DFT results

- WTiZrSnS8 (P-1): PET-MAD-S 1.6 (machine-learned potential) (remark: doubtful: the cell and its end members may not have kept one structure) energy of mixing from WTiSn2S8 and WTiZr2S8 in the C2/m structure 1.991 meV/atom